{"compound": "manganese disilicide", "space_group": "No. 181", "system": "fixed VSi2 cell", "method": "HSE06 hybrid DFT", "remark": "doubtful; without LO-TO splitting", "highest Γ-point phonon frequency [cm^-1]": 416}
{"compound": "Sr2ZnGe3", "space_group": "Cm", "method": "HSE06 hybrid DFT", "DOS within ~0.2 eV of E_F [states/eV per atom]": 0.143}